Simulation summary

With r²SCAN, we obtain for Al1 Cu2 In1 S2 Se2 (P1) a lattice thermal conductivity in its best direction at 300 K by the Boltzmann equation in r2SCAN of 5.19 W/(m K), a mean lattice thermal conductivity with one isotope of each element at 300 K by the Boltzmann equation in r2SCAN of 5.01 W/(m K), a share of the heat-carrying phonons' scattering that is by four-phonon collisions at 300 K by the Boltzmann equation in r2SCAN of 13.3 %, a free path beyond which half of the heat is carried at 300 K by the Boltzmann equation in r2SCAN of 139.0 nm, a lattice thermal conductivity along a at 300 K by the Boltzmann equation in r2SCAN of 4.99 W/(m K) and a lattice thermal conductivity along b at 300 K by the Boltzmann equation in r2SCAN of 4.88 W/(m K).
With r²SCAN, we obtain for CaSiTeO6 (P312) a lattice thermal conductivity in its best direction at 300 K by the Boltzmann equation in r2SCAN of 17.38 W/(m K) and a rise in the lattice thermal conductivity in r2SCAN at 300 K with one isotope of each element of 2.31 %.
With r²SCAN, we obtain for spinel MgCo2O4 a lattice thermal conductivity in its best direction at 300 K by the Boltzmann equation in r2SCAN of 63.96 W/(m K).
Calculations on Sr3P14 (strontium phosphide) (P2_1/c) with r²SCAN yield a lattice thermal conductivity in its best direction at 300 K by the Boltzmann equation in r2SCAN of 0.72 W/(m K).
With r2SCAN+rVV10, we obtain for Ru2 S3 Se1 (R-3) (temperature: 300) a lattice thermal conductivity in its best direction at 300 K by the Boltzmann equation in r2SCAN of 19.22 W/(m K), a mean lattice thermal conductivity with one isotope of each element at 300 K by the Boltzmann equation in r2SCAN of 19.74 W/(m K), a share of the heat-carrying phonons' scattering that is by four-phonon collisions at 300 K by the Boltzmann equation in r2SCAN of 2.1 %, a free path beyond which half of the heat is carried at 300 K by the Boltzmann equation in r2SCAN of 82.7 nm, a lattice thermal conductivity along a at 300 K by the Boltzmann equation in r2SCAN of 19.22 W/(m K) and a lattice thermal conductivity along b at 300 K by the Boltzmann equation in r2SCAN of 19.22 W/(m K).
With r²SCAN, we obtain for TlLaSe2 (R-3m) a lattice thermal conductivity in its best direction at 300 K by the Boltzmann equation in r2SCAN of 1.26 W/(m K).
With r2SCAN+rVV10, we obtain for Ag1 Cu2 P1 S4 (Pmn2_1) a lattice thermal conductivity in its best direction at 300 K by the Boltzmann equation in r2SCAN of 1.31 W/(m K).
Calculations on Ba2Bi2Te5 (barium bismuth telluride) (P-3m1) with r2SCAN+rVV10 yield a lattice thermal conductivity in its best direction at 300 K by the Boltzmann equation in r2SCAN of 1.62 W/(m K).
With r²SCAN, we obtain for Ca3MgSe4 (calcium magnesium selenide) (Cmmm) (temperature: 300) a lattice thermal conductivity in its best direction at 300 K by the Boltzmann equation in r2SCAN of 5.63 W/(m K), a mean lattice thermal conductivity with one isotope of each element at 300 K by the Boltzmann equation in r2SCAN of 5.48 W/(m K), a share of the heat-carrying phonons' scattering that is by four-phonon collisions at 300 K by the Boltzmann equation in r2SCAN of 17.0 %, a free path beyond which half of the heat is carried at 300 K by the Boltzmann equation in r2SCAN of 30.5 nm, a lattice thermal conductivity along a at 300 K by the Boltzmann equation in r2SCAN of 4.89 W/(m K) and a lattice thermal conductivity along b at 300 K by the Boltzmann equation in r2SCAN of 5.54 W/(m K).
With r²SCAN, we obtain for Cu2InGaS4 (copper indium gallium sulfide) (I-4) a lattice thermal conductivity in its best direction at 300 K by the Boltzmann equation in r2SCAN of 8.14 W/(m K).
With r²SCAN, we obtain for MgHg2CdTe4 (magnesium mercury cadmium telluride) (I-42m) a lattice thermal conductivity in its best direction at 300 K by the Boltzmann equation in r2SCAN of 0.88 W/(m K).
Calculations on Pb2SnO4 (lead tin oxide) (P4_2/mbc) with r²SCAN yield a lattice thermal conductivity in its best direction at 300 K by the Boltzmann equation in r2SCAN of 4.39 W/(m K).
Calculations on Cu2BeGeTe4 (I-4) with r2SCAN+rVV10 yield a lattice thermal conductivity in its best direction at 300 K by the Boltzmann equation in r2SCAN of 12.92 W/(m K).
Calculations on Al1 Cu1 S1 Se1 (I2_12_12_1) with r2SCAN+rVV10 yield a lattice thermal conductivity in its best direction at 300 K by the Boltzmann equation in r2SCAN of 6.03 W/(m K).
Calculations on LiBaB3S6 (Cc) with r2SCAN+rVV10 yield a lattice thermal conductivity in its best direction at 300 K by the Boltzmann equation in r2SCAN of 0.78 W/(m K).
Calculations on X2 phase Y2SiO5 with r²SCAN yield a lattice thermal conductivity in its best direction at 300 K by the Boltzmann equation in r2SCAN of 3.96 W/(m K).